At the r2SCAN+D3(BJ)-ATM+SOC level, KCs5H4F2 [C2/m] shows a hole effective mass (harmonic mean over directions) of 1.115 m_0 and a mixing energy relative to K3H2F and Cs3H2F in the Immm structure of 12.76 meV per atom.